## cubic diamond (C), manganese in an interstitial position (Mn(i))
HSE06 results
remark: a lower state may be missing; this method missed its lab check on levels
emission width at 300 K (hole capture at charge -1): 0.35 eV

## perovskite SrTiO3:Bi,Li (1 Bi_Sr + 1 Li_Sr per 8 f.u.), lowest arrangement found, stress-free, space group Pmm2, pseudocubic axes a ≤ b ≤ c, single domain at 0 K and fixed strain
LDA results
remark: the same calculation in r2SCAN+rVV10 missed its lab check; the cell is polar, so this may be a frozen ferroelectric's response; its symmetry isn't settled; omits the quantum motion that keeps real SrTiO3 non-polar
lower bound on the mean static permittivity: 110
lower bound on the static permittivity along a: 170
static permittivity along b: 114
static permittivity along c: 57.8

## a-InZnO (In:Zn = 1:1), Zn atom (bonded to 4 O at 1.90 to 2.00 Å), pristine, quenched model 4
r²SCAN results
remark: such values missed their lab check; a learned potential made the glass
quadrupole coupling C_Q of ⁶⁷Zn: -13.4 MHz
field-gradient asymmetry η: 0.75

## substitutional Zn at the Si site 2.1 Å below the Ru/Si-terminated CsCl-type RuSi(110) surface
rev-vdW-DF2 results
remark: this method missed its lab check on pure metals
substitution energy (Zn taken from solid Zn, Si returned to solid Si): 1.05 eV
segregation energy (from the like site 4.2 Å deep, negative if this site is favored): 0.29 eV

## bixbyite In2O3 (space group Ia-3), Sn on In's site, on the 8a site with 6 O neighbours at a mean 2.18 Å
HSE06 + a hydrogenic model with r2SCAN's band mass results
remark: the host's gap may be too narrow; this method missed its lab check
transition level above valence band (+1/0): 2.58 eV
transition level below conduction band (+1/0): 0.03 eV

## amorphous InGaZnO_x (In/Ga/Zn molar ratio 1/3/6), Zn atom (neighbours O at 1.92, 2.03 and 2.06 Å; H at 1.70 Å; nearest metal Zn at 3.16 Å; 1.7 Å from the defect) at an O vacancy holding one H (charge 0; as H on metal; the missing O was bonded to 4 Zn; nearest metals Zn at 2.0 Å, Zn at 2.0 Å, Zn at 2.0 Å, Zn at 2.2 Å and Zn at 3.2 Å)
LAK on r2SCAN geometries results
remark: not checked against measurements; a learned potential made the glass; it may ionize in a larger cell; the isotropic part lacks core polarization; this form is never the stable one in HSE06
isotropic ⁶⁷Zn hyperfine coupling: 28.7 MHz
principal ⁶⁷Zn hyperfine value (smallest in size): 26.5 MHz
principal ⁶⁷Zn hyperfine value (middle in size): 26.7 MHz
principal ⁶⁷Zn hyperfine value (largest in size): 32.8 MHz

## a-InGaZnO4 (low density, 4.75 g/cc), Ga atom (bonded to 4 O at 1.81 to 1.91 Å) (the 3rd highest in coupling of 3 such), pristine, quenched model 6
r²SCAN results
remark: such values missed their lab check; a learned potential made the glass
quadrupole coupling C_Q of ⁷¹Ga: -15.4 MHz
field-gradient asymmetry η: 0.72

## oxygen vacancy (V_O) close to the interface between amorphous HfO2 and amorphous Al2O3, at a depth of 0.5 Å in amorphous HfO2 from interface 2, with 1 Al and 3 Hf nearest neighbors
TASK results
remark: one site in one model; not converged with the cell's size; a lower structure may be missing; the same calculation in HSE06 missed its lab check
transition level above valence band of amorphous HfO2 (+2/0): 3.58 eV

## diamond cubic Si (space group Fd-3m), B on Si's site next to Pt on Si's site, charge 0, Cs but nearly C3v symmetry, local vibrational mode: the highest of 2, mainly a stretch of Si-B
r²SCAN results
harmonic wavenumber: 613 cm-1
harmonic wavenumber (64-site cell, one k-point): 636 cm-1
harmonic wavenumber (¹⁰B in place of ¹¹B at the defect's B): 637 cm-1
harmonic wavenumber (³⁰Si in place of ²⁸Si at a Si 2.05 Å from the defect's B): 610 cm-1

## α-cristobalite SiO2 (101) with silanol number αOH = 4.9 nm⁻² (single silanols), surface O atom (bonded to H, and to F of the adsorbate; accepting an H bond from O, donating an H bond to O; 1.0 Å above the adsorbate-free surface's top heavy atom) beside reacted F2 (split into F (on Si) and FHO (with OH from the slab, with no bond to the surface)), at a coverage of 0.61/nm²
r2SCAN on r2SCAN+rVV10 geometries results
remark: other products may be lower; less sure, as electrons probably drifted into a level that the hole pulls down
Bader charge of O (with the core hole, counting its charge): -0.32 e

## TiN (space group Fm-3m, no. 225), neutral nitrogen vacancy (V(N)), reference state for the removed atom: pure N
RPBE on rescaled r2SCAN geometries results
remark: not checked against measurements
defect formation energy: 2.1 eV

## Ni12Lu2P7 (space group P-6, no. 174), DFT-r2SCAN optimised crystal structure
HSE06 + Boltzmann transport with a constant mean free path results
remark: the same calculation in r2SCAN missed its lab check; so anisotropic that a polycrystal's value can lie far from the mean
apparent carrier density from the size of the mean Hall coefficient at 295 K: 1.78 ×10²² cm⁻³
Hall mobility at 295 K per nm of mean free path: 1.36 cm²/(V s)

## amorphous Si3N4, surface groups: 4.3 NH2/nm² + 4.3 NH/nm², reaction Mo(CO)6 → MoC6O6(NH2)* (in which the surface's Si-N bond parts, with what it took from the surface in brackets) at a full inhibitor layer of benzenethiol (bound by PhSH + NH2* → C6H5S* + NH3; 3.4 per nm²), 1.16 nm² surface unit cell
r2SCAN+rVV10 results
remark: not checked against measurements; its edge-sharing tetrahedra may be unusually reactive; one patch of a glass that a learned potential made; the slab has a lower form
transition-state energy (relative to the separated reactants): 2.46 eV
activation barrier (from the adsorbed state): 2.93 eV
shift of the transition-state energy by the inhibitor (inhibited less uninhibited surface, each at its best site): 1.46 eV
reaction energy (from the separated reactants to the adsorbed products): 0.72 eV

## Ru(0001) (clean surface), (cyclopentadienyl)tris(dimethylamido)hafnium adsorbed on a full inhibitor layer of trimethylamine (bound by NMe3 → C3H8N* + ½ H2; 3.2 per nm²), 1.57 nm² surface unit cell
transition-state theory on r2SCAN+rVV10 results
remark: not checked against measurements; with estimated vibrations
Arrhenius activation energy of molecular desorption (250 °C): 0.76 eV
log10 of the prefactor of molecular desorption in s⁻¹ (250 °C): 19.1
log10 of the rate constant of molecular desorption in s⁻¹ (150 °C): 10.0
log10 of the rate constant of molecular desorption in s⁻¹ (250 °C): 11.8
log10 of the rate constant of molecular desorption in s⁻¹ (350 °C): 12.9

## non-crystalline SiBCN with 8 atom % H (represented by Si28B24N54C8H10), reaction B-N + NH3 → B-NH2 + H-N of one molecule with one B-N bond, one bond selected for low product energy, r = 1.51 Å, CN(attacked B) = 3 N, CN(leaving N) = 1 B + 2 Si, angles to the bond at the leaving atom 96° and 105°
PBE0-D3(BJ) on r2SCAN+rVV10 geometries results
remark: not checked against measurements; the glass is a bond-switching model; this glass's gap and easiest reactions may be those of defects
energy of the molecule beside the bond before it reacts (relative to the free gas and the empty glass): -0.64 eV

## Cu(111) (clean surface), reaction CHO2* + H2O → HCOOH + OH* at a full inhibitor layer of HCOOH (bound by HCOOH → CHO2* + ½ H2; 6.7 per nm²), 1.48 nm² surface unit cell
optB88-vdW//r2SCAN+rVV10 results
remark: r2SCAN+rVV10 missed its lab check on layers' densities and losses
transition-state energy (relative to the separated reactants): -0.21 eV
reaction energy (from the separated reactants to the adsorbed products): -0.23 eV
reaction energy (from the separated reactants to the separated products): 0.21 eV
desorption energy of the gaseous product: 0.44 eV